Simulation summary

At the AM05+U level, a S-on-O substitution (SO) (site 3 of 4) in Rb$_4$CuSi$_2$O$_7$ [P$\bar{1}$] (1 of 14 replaced) shows a net spin magnetic moment per cell of 1.999 μ_B and a highest spin moment of any atom of 0.569 μ_B. According to vdW-DF2, a Mo-on-Zn substitution (MoZn) in LiNbO3-type ZnTiO$_3$ (1 of 8 replaced) has a net spin magnetic moment per cell of 2 μ_B. At the optB88-vdW level, As_O in KZn2BO3Br2 [#155] (1 in 12) shows a net spin magnetic moment per cell of 1.001 μ_B and a highest spin moment of any atom of 0.313 μ_B. At the r²SCAN+D4 level, an O-on-F substitution (OF) in cubic perovskite CsSrF$_3$ (1 of 21 replaced) shows a net spin magnetic moment per cell of 1 μ_B and a highest spin moment of any atom of 0.927 μ_B. According to LDA+U, Cr substituting for B in BN [F-43m] (1 in 27) has a net spin magnetic moment per cell of 3 μ_B and a highest spin moment of any atom of 2.696 μ_B. At the r²SCAN+D3(BJ) level, a neutral vacant Pd site (VPd) in K$_2$PdF$_4$ [P4/mmm] (supercell of 28 atoms) shows a net spin magnetic moment per cell of 0.000 μ_B and a highest spin moment of any atom of 0.306 μ_B. According to HSE06+D3(BJ), a Zn-on-Ga substitution (ZnGa) (site 4 of 4) in Ga$_4$SeS$_3$ [P$\bar{6}$m2] (1 of 24 replaced) (remark: doubtful) has a net spin magnetic moment per cell of 1 μ_B. At the MS-PBEl level, Ag substituting for Cu in Rb2CuCl2Br2 [P21/c] (1 in 4) (remark: doubtful: the moment doesn't fit the electron count, so bands are partly filled on this k-mesh) shows a net spin magnetic moment per cell of 2.493 μ_B and a highest spin moment of any atom of 0.508 μ_B. At the DFT-r2SCAN level, a neutral vacant Al site (VAl) (site 1 of 2) in LaFeAl$_2$O$_6$ [R3] (supercell of 40 atoms) (remark: not the ground state) shows a net spin magnetic moment per cell of 17 μ_B and a highest spin moment of any atom of 3.746 μ_B. According to vdW-DF2, Al substituting for Zn (3-fold site) in MgZn2WO6 [R3] (1 in 8) has a net spin magnetic moment per cell of 0.989 μ_B and a highest spin moment of any atom of 0.237 μ_B. At the DFT-HSE06 level, a Ba-on-Cs substitution (BaCs) in Cs$_2$ZnPo$_2$ [C2/c] (1 of 12 replaced) (remark: doubtful) shows a net spin magnetic moment per cell of 0.500 μ_B and a highest spin moment of any atom of 0.113 μ_B. According to r²SCAN+rVV10, a vanadium-on-Cr substitution (6-fold site) in Cr$_3$AgO$_8$ [P$\bar{1}$] (1 of 9 replaced) has a net spin magnetic moment per cell of 8 μ_B and a highest spin moment of any atom of 2.401 μ_B. According to DFT-r2SCAN, vanadium on the Cu site in wurtzite-stannite Cu2ZnGeS4 (1 in 8) has a net spin magnetic moment per cell of 3.926 μ_B and a highest spin moment of any atom of 2.479 μ_B. According to rev-vdW-DF2, substitutional Bi on the Ge site in ZrGeSiN4 [I212121] (1 in 4) (remark: doubtful) has a net spin magnetic moment per cell of 0.279 μ_B and a highest spin moment of any atom of 0.054 μ_B. At the PBEsol+SOC level, an Yb-on-Lu substitution (Yb$_\text{Lu}$) in zircon-type LuVO$_4$ (1 of 6 replaced) (remark: 4f moments left out) shows a net spin magnetic moment per cell of 0.001 μ_B and a highest spin moment of any atom of 0.000 μ_B. According to N12, a S-on-I substitution (SI) (next to 2 In, 1 Na and 3 Rb) in Rb$_2$NaInI$_4$ [P2/m] (1 of 16 replaced) has a net spin magnetic moment per cell of 1 μ_B and a highest spin moment of any atom of 0.171 μ_B.